Formula & Symmetry & Case & Functional & Remark & Result \\
\hline
amorphous indium gallium zinc oxide with an atomic ratio of In:Ga:Zn = 2:1:3 & - & Ga atom (bonded to 4 O; 3.07 Å from the defect) at interstitial H (charge -1; as a hydroxyl; nearest metals Zn at 2.4 Å, Ga at 2.4 Å, Zn at 2.4 Å, Zn at 2.7 Å and Ga at 3.1 Å) & HSE06 on r2SCAN geometries & such values missed their lab check; a learned potential made the glass; it may ionize in a larger cell; metals trap two of the electrons, and in HSE06 such forms are almost never as stable as charge +1 & gallium-71 quadrupolar coupling C_Q 12.7 MHz \\
amorphous In-Ga-Zn oxide (In:Ga:Zn = 2:3:1) & - & 11 O atoms (those within 4 Å of the defect) at an O vacancy (charge 0; the missing O was bonded to 1 In and 2 Ga; nearest metals Ga at 1.5 Å, In at 1.9 Å, Ga at 2.4 Å, Ga at 3.3 Å and Ga at 3.7 Å) & r2SCAN & not checked against measurements; a learned potential made the glass & site-averaged initial-state O 1s CLBE shift relative to the same sites without the defect 0.02 eV \\
amorphous InZnO_x (In/Zn = 1/2) & - & Zn atom (neighbours O at 1.93, 1.94, 2.01 and 2.05 Å; nearest metal Zn at 2.85 Å; 2.39 Å from the defect) at interstitial H (charge +1; as a hydroxyl; nearest metals Zn at 2.4 Å, Zn at 2.4 Å, Zn at 2.5 Å, Zn at 2.6 Å and In at 2.8 Å) & HSE06 on r2SCAN geometries & such values missed their lab check; a learned potential made the glass; the sign means little, as η is near 1 & nuclear quadrupole coupling constant C_Q of ⁶⁷Zn -24.1 MHz; EFG tensor asymmetry 0.88 \\
rearrangement of Hf(NH₂)F₃* into Hf(HF)(NH)F₂* on the Hf/N termination of HfN(100) & - & - & rev-vdW-DF2 & this method missed its lab check; probably too high; no saddle, and the path may rise further & E$_{a}$ along the proposed path (from the adsorbed reactant) 2.96 eV \\
wurtzite ZnO alloyed with Na and In at 25% and 25% of the cation sites, respectively & - & zero stress, one Zn$_{24}$Na$_{12}$In$_{12}$O$_{48}$ special quasirandom structure (SQS), single-domain & HSE06 & not checked against measurements; functionals disagree widely & e33 piezoelectric coefficient 1.77 C/m2 \\
amorphous In-Zn oxide (In:Zn = 2:1) & - & O atom (bonded to 3 In; to 3 In and 1 Zn without the defect; 3.94 Å from the defect) at an O vacancy (charge +2; the missing O was bonded to 3 In and 1 Zn; nearest metals Zn at 2.1 Å, In at 2.4 Å, In at 2.5 Å, In at 3.0 Å and Zn at 3.7 Å) & r2SCAN & not checked against measurements; a learned potential made the glass; includes a lasting rearrangement of the glass; without the cell's charged background, about 0.2 eV higher per unit of positive charge; with the core hole its sign may differ & O 1s BE shift (initial state only) vs. mean O BE of the defect-free film -0.17 eV; O 1s binding energy shift without final-state effects, relative to the same atom in the absence of the defect -0.40 eV \\
reaction (CH₃)₂NNH₂* → N(CH₃)₂* + NH₂* on Ir(111) precovered with 1.9 (EtCp) per nm² & - & lateral cell area: 1.61 nm² & harmonic transition-state theory on RPBE//rev-vdW-DF2 & any barrier to entering the layer is left out; may be too fast, as any rise to the separated fragments isn't counted & log10 of the reactive sticking coefficient at 300 °C, neglecting site blocking by the layer -8.3 \\
4H-SiC & P6$_{3}$mc, No. 186 & Be at the Si position next to As at the Si position, 4H polytype, charge -1, on the Si site with 4 C at 1.89 to 1.90 Å, atom: As with 4 C at 1.88 to 1.95 Å, part of the defect & r2SCAN ΔSCF & such values missed their lab check & As 3d binding energy minus that of arsenic substituting for silicon in charge state +1 -0.96 eV; initial-state contribution to the As 3d core-level shift relative to substitutional As on the Si site in charge state +1 -0.95 eV; final-state component of the As 3d CLS (vs. As_Si with q = +1) -0.01 eV \\
monoclinic HfO2(001) on amorphous SiO2 & - & O atom (bonded to 4 Hf at 2.10 to 2.24 Å; 3.1 Å from the defect's centre; 2.6 Å into the monoclinic HfO2 from the interface) at an O vacancy (charge +2; 0.8 Å into the monoclinic HfO2 from the interface) in a stack & PBEsol ΔSCF on HSE06 geometries & atoms' shifts narrowly missed their lab check; one small model of the interface & O 1s CLS vs. the average BE in the defect-free m-HfO$_{2}$ interior 0.80 eV; frozen-orbital (initial-state) contribution to the O 1s BE shift relative to the mean line of the defect-free monoclinic HfO$_{2}$ interior 0.75 eV; final-state contribution to the O 1s core-level shift relative to the average line inside defect-free monoclinic HfO$_{2}$ 0.05 eV \\
Al vacancy close to the SiO$_{2}$/Al$_{0.25}$Ga$_{0.75}$N interface for the two polar orientations of Al$_{0.25}$Ga$_{0.75}$N & - & 1.4 Å inside Al$_{0.25}$Ga$_{0.75}$N from its N-polar (000$\bar{1}$) interface with SiO$_{2}$ (interface 2), bonded to 4 N & HSE06 & one site in one model; the defect moves or rebonds away from this site; includes a wider rearrangement of the stack; this method missed its lab check & vertical transition level relative to the valence band maximum of Al$_{0.25}$Ga$_{0.75}$N, q = +1 → 0 2.93 eV; E$_{rel}$ (q: +1 → 0, after the vertical transition) 1.07 eV; vertical transition level relative to the valence band maximum of Al$_{0.25}$Ga$_{0.75}$N, q = 0 → +1 1.12 eV; E$_{rel}$ (q: 0 → +1, after the vertical transition) 0.75 eV; mass-weighted displacement ΔQ between charge states +1 and 0 3.9 amu^½ Å \\
surface reaction N$_{2}$H$_{4}$(ads) → 2 NH$_{2}$(ads) on Rh(111) with PF$_{3}$ preadsorbed at a coverage of 3.0 nm⁻² & - & lateral cell area: 1.01 nm² & harmonic transition-state theory on rev-vdW-DF2 & this method missed its lab check on clean surfaces' barriers & decadic logarithm of the forward rate coefficient in s⁻¹ at 200 °C 8.9; decadic logarithm of the forward rate coefficient in s⁻¹ at 300 °C 9.7; decadic logarithm of the forward rate coefficient in s⁻¹ at 400 °C 10.3; log10 of the reverse rate constant in s⁻¹ at 300 °C, per site at unit coverages -1.1 \\
Si$_{2}$CN$_{4}$ & Aea2, No. 41 & Rh at the Si position & DD-RSH-CAM & - & minimum Rh–C interatomic distance in charge state -4 1.99 Å; Rh off-site displacement, q = -4 1.11 Å; minimum Rh–C interatomic distance in charge state -5 1.91 Å; Rh off-site displacement, q = -5 1.32 Å \\
gas-phase proton-transfer reaction BCl$_{3}$ + HBr → BBrCl$_{2}$ + HCl & - & - & r2SCAN-D4//ωB97X-D3(BJ) & the same calculation in ωB97M-V missed its lab check on activation energies & enthalpy of activation at 298 K (singlet pathway, from separated reactants) 76.1 kJ mol⁻¹ \\
hydroxylated m-HfO$_{2}$(001) at a bridging OH coverage of 7.6 nm⁻² & - & surface Hf atom (bonded to 6 O, and to N of the adsorbate; 1.1 Å below the adsorbate-free surface's top heavy atom) beside intact adsorbed N2H4, surface concentration Γ = 0.95 nm⁻² & r2SCAN ΔSCF on r2SCAN+rVV10 geometries & its lab check passed, but had no case like this; less sure for a transition metal in a compound & Hf 4f7/2 chemical shift referenced to the substrate's own Hf 4f7/2 line -0.01 eV; Hf 4f7/2 CLS in the initial-state approximation, relative to the substrate peak -0.22 eV; final-state (screening) contribution to the Hf 4f7/2 binding energy shift from the substrate line 0.21 eV \\
encounter complex for gas-phase conversion of ScH$_{2}$Br and AlH$_{3}$ into ScH$_{3}$ and AlH$_{2}$Br by ligand exchange & - & multiplicity: singlet & ωB97M-V//ωB97X-D3(BJ) & not checked against measurements & relative enthalpy at 298 K (vs. separated reactants) -177.8 kJ mol⁻¹ \\
amorphous In-Zn oxide (In:Zn = 1:5) & - & Zn atom (bonded to 4 O; 3.85 Å from the defect) (the higher in coupling of 2 such) at two interstitial H from a split H2 (charge 0; as one H on metal and a hydroxyl; the metals nearest to either H are Zn at 1.6 Å, Zn at 2.4 Å, Zn at 2.5 Å, In at 2.6 Å and In at 2.7 Å) & LAK on r2SCAN geometries & such values missed their lab check; a learned potential made the glass; includes a lasting rearrangement of the glass & nuclear quadrupole coupling constant C_Q of ⁶⁷Zn 41.7 MHz \\
adsorbate-free Pt(111) surface & - & ordered monolayer of the carboxylic acid C12H22O2 (R-COOH → RCOO* + ½ H2, R = undec-10-enyl), surface density 5 molecules per nm², 1 in each cell & rev-vdW-DF2 & this kind of calculation missed its lab check; such tilts were far too large & off-normal tilt of the molecular chains 30 ° \\
inward diffusion of Cl at the Cu(100) surface & - & 1.7 Cl atoms/nm², from its most stable site on the surface to that 2.15 to 4.3 Å deep & rev-vdW-DF2 & not checked against measurements; a lower route may have been missed; the saddle leads to a state with a displaced host atom & E$_{a}$ (overall, without ZPE) 5.72 eV; zero-point energy correction to the barrier 0.02 eV; frequency factor at 300 °C 3.1e+11 s⁻¹ \\
an extra H atom in amorphous Ta4N & - & in one cell, at the most stable site, with nearby atoms Ta 1.92, Ta 1.99, Ta 2.00 Å away & r2SCAN & a learned potential made the glass & wavenumber of the lowest of three localised hydrogen modes in a rigid host 864 cm^-1; second-highest of the three vibrational frequencies of H in the frozen host 1180 cm^-1; wavenumber of the highest of three localised hydrogen modes in a rigid host 1286 cm^-1 \\
the reaction HCOOH* → HCO* + OH* on Mo(321) precovered with 10.8 F per nm² & - & 1.11 nm² cell & r2SCAN+rVV10//rev-vdW-DF2 & the same calculation in rev-vdW-DF2 missed its lab check on clean surfaces' barriers; any barrier to entering the layer is left out & E$_{a}$,app (from the gas-phase reactant) -0.44 eV \\
Ti on W's site in free-standing monolayer WSe2 (2H) under 2% biaxial tension & - & - & dielectric-dependent range-separated hybrid r2SCAN & such values missed their lab check & (2-/1-) defect level above the top of the valence band 1.93 eV; (2-/1-) defect level below the bottom of the conduction band 0.36 eV; position of the -1/-2 defect transition level relative to E$_{vac}$ -3.92 eV \\
Ca-doped wurtzite ZnO with Ca on 25% of cation sites & - & uniform switching path through layered-hexagonal, (0001) film, ε$_{biax}$ = -2%, one quasirandom Zn$_{36}$Ca$_{12}$O$_{48}$ cell & r2SCAN+rVV10 & - & transition-state volume per cation 21.54 Å3; c/a ratio at the saddle point 1.380; calculated E$_{g}$ (at the transition state) 1.99 eV \\
interstitial O in amorphous In-Ga-Zn oxide (In:Ga:Zn = 2:1:2) & - & at a site where it rests at charge 0 as a peroxide ion, with O bonded to Ga at 1.97 Å, In at 2.24 Å, and O bonded to Zn at 1.98 Å, Zn at 2.00 Å, Zn at 2.43 Å & DD-PBE0 & a learned potential made the glass; not checked against measurements, and a related check on crystals missed; a single hole may be bound too weakly; one site in one model; includes a lasting rearrangement of the glass & (1-/0) defect level below the bottom of the conduction band 0.75 eV; (1-/0) defect level above the top of the valence band 2.32 eV \\
ClF$_{3}$ adsorbed on Ge(100)-(2×1) with one OH and one H per dimer, all OH on the same side of the row & - & non-dissociative adsorption, θ = 0.78 nm⁻² & rev-vdW-DF2//r2SCAN+rVV10 & not checked against measurements; at best metastable, as a reacted form is lower in r2SCAN+rVV10 & adsorption energy (negative if bound) -0.96 eV \\
V_O + N near the interface of a-SiO$_{2}$ on a-InGaZnO$_{4}$ (model 2) & - & 6.6 Å into the a-InGaZnO$_{4}$ from interface 1 & r2SCAN & one site in one model; the glass itself may hold the carrier; the passivant doesn't stay bonded at the defect; the defect moves or rebonds away from this site; includes a wider rearrangement of the stack; an unsure charge correction; the same calculation in HSE06 missed its lab check & trap energy E$_{T}$ − E$_{V}$ for the +5/+4 transition, with respect to the a-InGaZnO$_{4}$ valence band 0.06 eV \\
diffusion of the interstitial N along the coincidence interface of tetragonal MoSi2(110) with N-terminated WC-type TaN(0001) & - & commensurate 4:9 interface supercell, rotated 0.1°, TaN strained 2.8%/2.5% & r2SCAN & this method missed its lab check; an idealized interface; some host atoms leave their sites in the lowest form & migration barrier along [$\bar{1}$11] 1.90 eV; migration barrier in the plane, perpendicular to [$\bar{1}$11] 1.90 eV; lowest-direction migration energy relative to bulk 0.94 eV; migration barrier in the easiest direction minus the bulk's, plus the segregation energy -2.71 eV \\
polar orthorhombic (Pca21) HfO2 with Ho on 6.25% of the cation sites and compensating vacancies on 1.56% of the O sites & - & stress-free, one quasi-random Hf30Ho2O63 cell & r2SCAN+rVV10 & not checked against measurements & arithmetic mean of the Voigt and Reuss bulk moduli 220 GPa; arithmetic mean of the Voigt and Reuss shear moduli 111 GPa \\
single Cl atom on freestanding graphene with a pore formed by removing one C₆ ring and replacing the 6 edge atoms with N & - & - & RPBE-D3(0) on r2SCAN+rVV10 geometries & barely checked against measurements & ΔE vs a pristine-sheet adatom (deepest site) 0.43 eV \\
transition state of the gas-phase silylation Ni(Me-amd)2 + SiH4 → Ni(Me-amd)(SiH3) + HMe-amd & - & triplet path; HMe-amd: N,N'-dimethylacetamidine, Me-amd: N,N'-dimethylacetamidinate & ωB97X-D3(BJ) & - & d(H–N) of the forming bond 1.38 Å; H–N Mayer bond order (forming bond) 0.26 \\
NbSi2 & P6222 & free-standing 1.18 nm diameter [2-1-10] nanowire, 36 atoms per repeat, as Nb12Si24, 300 K, current along the wire & RPBE on rescaled r2SCAN geometries & not checked against measurements; partly reconstructed from the ideal cut; functionals differ widely on its moments; its moments gain little, and may vanish with more k-points & G$_{ball}$ (ΔE$_{F}$ = -0.2 eV) 2.46 G₀; G$_{ball}$ (ΔE$_{F}$ = -0.1 eV) 2.02 G₀; G$_{ball}$ (ΔE$_{F}$ = +0.1 eV) 2.63 G₀; G$_{ball}$ (ΔE$_{F}$ = +0.2 eV) 2.20 G₀ \\
rutile SnO$_{2}$, clean (110) surface & - & ordered monolayer of the carboxylic acid C7HF5O2 (R-COOH → RCOO* + H*, R = pentafluorophenyl, H* on a surface anion) & rev-vdW-DF2 & this kind of calculation missed its lab check; sensitive to the slab's thickness & packing density with the lowest energy per molecule among 1.86, 2.33 and 3.11 1.86 molecules/nm² \\
reaction Mo(C6H6)2* → Mo(cyclo[CCHCHCHCHCH])(C6H6)* + H* on Si-terminated tetragonal MoSi2(112) precovered with 3.6 N(CH3)2 per nm² & - & lateral cell area: 1.65 nm² & harmonic transition-state theory on RPBE//rev-vdW-DF2 & the surface itself rearranges; may be too fast, as any rise to the separated fragments isn't counted; the reactant is unbound in this method, so this means little & decadic logarithm of the forward rate coefficient in s⁻¹ at 200 °C -17.1; decadic logarithm of the forward rate coefficient in s⁻¹ at 300 °C -12.0; decadic logarithm of the forward rate coefficient in s⁻¹ at 400 °C -8.5 \\